Calculated properties

r²SCAN run on triclinic ordered MgAs0.5P3.5 in P1 finished: average volume per atom = 20.2 Å^3/atom
HSE run on monoclinic MgCdZn2Se2S2 in C2, -0.75% (001) biaxial strain (remark: without LO-TO splitting) finished: highest-frequency Γ mode without LO–TO splitting = 356 cm-1
rVV10 run on trigonal Mg2Al2S3Te2 in P-3m1, -0.8% (0001) biaxial strain (remark: without LO-TO splitting) finished: highest-frequency Γ mode without LO–TO splitting = 541 cm-1
rVV10 run on LaH2I in R-3m finished: ΔEf = -1.12 eV/atom